Simulation summary

When the (10-10) surface plane of trigonal TlCu₁₈In₉Ga₈O₃₆ (space group P-3m1) is calculated with r2SCAN, the valence band maximum below the vacuum level is 5.0 eV.

When the (110) surface plane of orthorhombic AgZn₂AlTe₄ (space group Pmn2₁) is calculated with r2SCAN, the valence band maximum below the vacuum level is 5.5 eV.

When the (001) surface plane of monoclinic Li₃Ag₂AuGa₄Al₂O₁₂ (space group C2/m) is calculated with r2SCAN, the valence band maximum below the vacuum level is 2.7 eV.

We ran r2SCAN on the (110) surface of Mn2SnO6 (space group P42/mnm) and found that its valence band maximum below the vacuum level is 7.4 eV.

When the (120) surface plane of orthorhombic BaHgSe₂ (space group Pmc2₁) is calculated with r²SCAN+rVV10, the valence band maximum below the vacuum level is 4.5 eV.

We ran r²SCAN+rVV10 on the (001) surface plane of monoclinic ordered InSb₀.₂₅As₀.₇₅ (space group P2₁/m) and found that its valence band maximum below the vacuum level is 5.1 eV.

We ran r2SCAN on the (011) surface plane of orthorhombic Li₂NH (space group Pnma) and found that its valence band maximum below the vacuum level is 3.1 eV.

When the (100) surface plane of tetragonal Cs₂Cd₆S₇ (space group P-42₁m) is calculated with r²SCAN+rVV10, the valence band maximum below the vacuum level is 5.4 eV.

When the (100) surface plane of orthorhombic Be₂AlSbTe₂ (space group Imm2) is calculated with r²SCAN+rVV10, the valence band maximum below the vacuum level is 4.9 eV.

We ran r²SCAN+U+rVV10 on the (001) surface of CuSeO4 (space group P-1) and found that its valence band maximum below the vacuum level is 8.3 eV.

We ran r2SCAN on the (100) surface of Mg3Zn7F20 (space group Cmmm) and found that its valence band maximum below the vacuum level is 8.7 eV.

We ran r²SCAN+rVV10 on the (102) surface plane of tetragonal Li₂ZnSe₂ (space group P4₂/nmc) and found that its valence band maximum below the vacuum level is 4.9 eV.

We ran r2SCAN on the (001) surface plane of tetragonal MgGeV₂O₈ (space group P-4) and found that its valence band maximum below the vacuum level is 8.0 eV.

We ran r2SCAN on the (105) surface plane of tetragonal Ba₃Cu₂Sc₂O₅Te₂ (space group I4/mmm) and found that its valence band maximum below the vacuum level is 2.1 eV.

When the (100) surface of KLiAgSbS4 (space group I-4) is calculated with r²SCAN+rVV10, the valence band maximum below the vacuum level is 5.8 eV.

When the (100) surface plane of monoclinic GaAlSe₃ (space group C2/m) is calculated with r²SCAN+rVV10, the valence band maximum below the vacuum level is 6.2 eV.

We ran r2SCAN on the (10-1) surface plane of monoclinic SrO₂ (space group C2/c) and found that its valence band maximum below the vacuum level is 4.7 eV.

When the (010) surface plane of monoclinic SrCaMgTeO₆ (space group Pc) is calculated with r2SCAN, the valence band maximum below the vacuum level is 6.3 eV.

We ran r2SCAN on the (010) surface plane of orthorhombic ZnAl₂GeN₄ (space group Pmn2₁) and found that its valence band maximum below the vacuum level is 5.5 eV.

When the (001) surface of Tl3LuIn2Se6 (space group C2/m) is calculated with r²SCAN+rVV10, the valence band maximum below the vacuum level is 4.3 eV.

When the (210) surface of BaSrLaInO5 (space group Pnma) is calculated with r2SCAN, the valence band maximum below the vacuum level is 4.4 eV.

When the (112) surface of ZnBeTe2 (space group P-4m2) is calculated with r2SCAN, the valence band maximum below the vacuum level is 5.5 eV.

When the (0001) surface plane of trigonal BiGeSbO₆ (space group P312) is calculated with r2SCAN, the valence band maximum below the vacuum level is 5.5 eV.

We ran r2SCAN on the (0001) surface plane of rhombohedral Rb₄MgW₂O₆F₆ (space group R-3m) and found that its valence band maximum below the vacuum level is 6.3 eV.